r2SCAN + Boltzmann transport with a constant relaxation time predicts that Ta2PdSe6 in C2/m (r2SCAN structure, axes b < c < a) (remark: this method missed its lab check on Hall coefficients for a constant mean free path; without dispersion, so weakly bound layers or chains may lie too far apart; the mean Hall coefficient's sign depends on the scattering that is assumed; so anisotropic that a polycrystal's value can lie far from the mean; numerically unsure, as it hardly conducts in one direction) has an ordinary weak-field Hall coefficient at 295 K (negative if electron-like) (averaged over directions) of 27.1 ×10⁻¹⁰ m³/C.